DFT results

Within r2SCAN meta-GGA, rosiaite-type SrSb2O6 is found to have a highest principal lattice thermal conductivity (LTC) at 300 K from an r2SCAN phonon BTE calculation of 13.01 W/(m·K). Within r2SCAN meta-GGA, LiTaTeO6 [P-31c] (temperature: 300) is found to have a highest principal lattice thermal conductivity (LTC) at 300 K from an r2SCAN phonon BTE calculation of 17.37 W/(m·K), a r2SCAN-BTE orientationally averaged lattice thermal conductivity at 300 K in the isotopically pure limit of 12.74 W/(m·K), a fractional four-phonon contribution to the inverse lifetime of heat-carrying phonons at 300 K from Boltzmann transport theory at the r2SCAN level of 3.7 %, a Λ at κ_cum/κL = 0.5 (r2SCAN phonon BTE, 300 K) of 52.4 nm, a lattice contribution to the thermal conductivity along a at 300 K (Boltzmann transport, r2SCAN functional) of 10.30 W/(m·K) and a lattice thermal conductivity along the b axis at 300 K (BTE, r2SCAN) of 10.30 W/(m·K). Ag2InBS4 [I-4] was studied in r2SCAN meta-GGA, where its highest principal lattice thermal conductivity (LTC) at 300 K from an r2SCAN phonon BTE calculation equals 0.72 W/(m·K). Within r2SCAN meta-GGA, Ga3AlO6 [P-1] (temperature: 300, grain: 3) is found to have a highest principal lattice thermal conductivity (LTC) at 300 K from an r2SCAN phonon BTE calculation of 17.46 W/(m·K), a r2SCAN-BTE orientationally averaged lattice thermal conductivity at 300 K in the isotopically pure limit of 15.87 W/(m·K), a fractional four-phonon contribution to the inverse lifetime of heat-carrying phonons at 300 K from Boltzmann transport theory at the r2SCAN level of 3.0 %, a Λ at κ_cum/κL = 0.5 (r2SCAN phonon BTE, 300 K) of 101.3 nm, a lattice contribution to the thermal conductivity along a at 300 K (Boltzmann transport, r2SCAN functional) of 17.33 W/(m·K) and a lattice thermal conductivity along the b axis at 300 K (BTE, r2SCAN) of 13.85 W/(m·K). Within r2SCAN meta-GGA, Ga2Te3 [Cc] is found to have a highest principal lattice thermal conductivity (LTC) at 300 K from an r2SCAN phonon BTE calculation of 3.81 W/(m·K). Within r2SCAN meta-GGA, FeAs4 [P21/c] is found to have a highest principal lattice thermal conductivity (LTC) at 300 K from an r2SCAN phonon BTE calculation of 12.44 W/(m·K). Within r2SCAN+rVV10, Zn2TeSe [R3m] is found to have a highest principal lattice thermal conductivity (LTC) at 300 K from an r2SCAN phonon BTE calculation of 12.24 W/(m·K). Within r2SCAN+rVV10, Tl2P2S6 [Immm] is found to have a highest principal lattice thermal conductivity (LTC) at 300 K from an r2SCAN phonon BTE calculation of 0.53 W/(m·K). Within r2SCAN+rVV10, Mg2TeSe [R3m] is found to have a highest principal lattice thermal conductivity (LTC) at 300 K from an r2SCAN phonon BTE calculation of 13.02 W/(m·K). Mg3MoO6 [R3] was studied in r2SCAN meta-GGA, where its highest principal lattice thermal conductivity (LTC) at 300 K from an r2SCAN phonon BTE calculation equals 6.74 W/(m·K). Within r2SCAN+rVV10, InGa7Sb8 [F-43m] is found to have a highest principal lattice thermal conductivity (LTC) at 300 K from an r2SCAN phonon BTE calculation of 21.10 W/(m·K) and an isotope effect P = κ_pure/κ_nat − 1 on the lattice thermal conductivity at 300 K in vdW-corrected r2SCAN of 1.36 %. Within r2SCAN meta-GGA, GeS2 [Fdd2] is found to have a highest principal lattice thermal conductivity (LTC) at 300 K from an r2SCAN phonon BTE calculation of 1.24 W/(m·K). Within r2SCAN+rVV10, Mg2SnSe4 [Pnma] is found to have a highest principal lattice thermal conductivity (LTC) at 300 K from an r2SCAN phonon BTE calculation of 2.79 W/(m·K). Within r2SCAN meta-GGA, Cu2HgSiSe3S [Cm] is found to have a highest principal lattice thermal conductivity (LTC) at 300 K from an r2SCAN phonon BTE calculation of 1.37 W/(m·K). Within r2SCAN meta-GGA, TmAgO2 [R-3m] is found to have a highest principal lattice thermal conductivity (LTC) at 300 K from an r2SCAN phonon BTE calculation of 14.93 W/(m·K) and a κL(isotopically pure)/κL(natural) − 1 (r2SCAN, 300 K) of 0.38 %. wurtzite LaN [P63mc] was studied in r2SCAN+rVV10, where its highest principal lattice thermal conductivity (LTC) at 300 K from an r2SCAN phonon BTE calculation equals 33.22 W/(m·K). In2AlP3 [I-4m2] was studied in r2SCAN+rVV10, where its highest principal lattice thermal conductivity (LTC) at 300 K from an r2SCAN phonon BTE calculation equals 38.56 W/(m·K). wurtzite InP [P63mc] was studied in r2SCAN+rVV10, where its highest principal lattice thermal conductivity (LTC) at 300 K from an r2SCAN phonon BTE calculation equals 59.77 W/(m·K). Within r2SCAN+rVV10, CdBe4Te5 [I-4] (temperature: 300) is found to have a highest principal lattice thermal conductivity (LTC) at 300 K from an r2SCAN phonon BTE calculation of 11.78 W/(m·K), a r2SCAN-BTE orientationally averaged lattice thermal conductivity at 300 K in the isotopically pure limit of 12.46 W/(m·K), a fractional four-phonon contribution to the inverse lifetime of heat-carrying phonons at 300 K from Boltzmann transport theory at the r2SCAN level of 6.6 %, a Λ at κ_cum/κL = 0.5 (r2SCAN phonon BTE, 300 K) of 173.6 nm, a lattice contribution to the thermal conductivity along a at 300 K (Boltzmann transport, r2SCAN functional) of 11.78 W/(m·K) and a lattice thermal conductivity along the b axis at 300 K (BTE, r2SCAN) of 11.78 W/(m·K). Within r2SCAN meta-GGA, Mg4CdSe5 [P3m1] is found to have a highest principal lattice thermal conductivity (LTC) at 300 K from an r2SCAN phonon BTE calculation of 10.94 W/(m·K). Within r2SCAN meta-GGA, pyrite-type ZnSe2 [Pa-3] is found to have a highest principal lattice thermal conductivity (LTC) at 300 K from an r2SCAN phonon BTE calculation of 1.43 W/(m·K). Within r2SCAN+rVV10, Cs2Ag2ZrSe4 [C222] is found to have a highest principal lattice thermal conductivity (LTC) at 300 K from an r2SCAN phonon BTE calculation of 0.81 W/(m·K). Within r2SCAN+rVV10, Hg2ZnS3 [Cmc21] is found to have a highest principal lattice thermal conductivity (LTC) at 300 K from an r2SCAN phonon BTE calculation of 0.88 W/(m·K). Within r2SCAN+rVV10, Li2CdSnS4 [I-42m] is found to have a highest principal lattice thermal conductivity (LTC) at 300 K from an r2SCAN phonon BTE calculation of 8.73 W/(m·K).